Calculated properties

Calculations on CsCu3S3 (P-62m, no. 189) with r2SCAN+rVV10 yield an E_form of -0.44 eV/atom.
Calculations on Sr2H2(BH4)I (R3m, no. 160) with r2SCAN yield an E_form of -0.69 eV/atom.
With r2SCAN, we obtain for YNbC2 (P-6m2) an E_form of -0.49 eV/atom.
With r2SCAN+rVV10, we obtain for scandium(III) chloride (R-3, no. 148) an E_form of -2.51 eV/atom. Measurements on it find a formation enthalpy of -215 kcal/mol (BiI3 type, 298 K).
With r2SCAN+D4, we obtain for LiTiOF3 (P1, no. 1) an E_form of -3.43 eV/atom.
With r2SCAN, we obtain for spinel Y2CdS4 (Fd-3m) an E_form of -1.95 eV/atom.
Calculations on InAsTe2 (R-3m, no. 166) with r2SCAN+rVV10 yield an E_form of -0.10 eV/atom.
With PBEsol, we obtain for ZnCN2 (P42/mmc) an E_form of -0.04 eV/atom.